First-principles data

the gas-phase electron–MgH(OH) collision process yielding the Mg(OH)⁺ fragment ion, a neutral H atom and 2 free electrons was studied in r2SCAN-D4//ωB97X-D3(BJ) (remark: not checked against measurements), where its thermochemical reaction threshold ΔE(0 K) equals 10.31 eV.
An O atom (neighbours Ga at 1.83 Å (which has 4 O), Zn at 1.96 Å (4 O), In at 2.13 Å (6 O)) in amorphous InGaZnO4 (cooled at 270 K/ps) (defect-free, quenched sample 1, 1 eV broadening, energy scale calibrated to ZnO's measured peak) was studied in LAK with a full core hole on r2SCAN geometries (remark: such values missed their lab check; a learned potential made the glass), where its oxygen K-edge XAS onset (0.25 Mb cross-section threshold) equals 532.15 eV, its center of gravity of the O K-edge absorption from 528 to 548 eV equals 538.23 eV, its oxygen K-edge absorption peak energy (1st of 2 peaks) equals 534.0 eV and its O K-edge absorption peak energy (2nd of 2 peaks) equals 538.2 eV.
Randomly distributed substitutional Hf on Al sites in HfAl (space group Cmcm) (Al-site fraction 12%, overall site fraction 6.2/100) was studied in PBEsol, where its electronic density of states at the Fermi energy, N(E_F) equals 0.65 states/(eV atom).
(cyclopentadienyl)trimethoxohafnium adsorbed on a full inhibitor layer of bis(dimethylamino)dimethylsilane (bound by SiMe2(NMe2)2 → SiC6H17N2* + ½ H2; 1.9 per nm²), less one molecule per cell, on clean Ru(0001) surface (1.57 nm² surface unit cell) was studied in transition-state theory on rev-vdW-DF2//r2SCAN+rVV10 (remark: not checked against measurements; with estimated vibrations), where its E_a(molecular desorption, 250 °C) in the Arrhenius rate law equals 1.43 eV, its 150 °C rate constant for desorption as the intact molecule, as log10(k/s⁻¹) equals 6.0, its 250 °C rate constant for desorption as the intact molecule, as log10(k/s⁻¹) equals 9.3 and its 350 °C rate constant for desorption as the intact molecule, as log10(k/s⁻¹) equals 11.5.